CaIn2N2Zn (Imma) | PET-OMAD-S (machine-learned potential) (remark: doubtful: the cell and its end members may not have kept one structure) | energy of mixing from CaInN and ZnInN in the P4/nmm structure: 94.19 meV/atom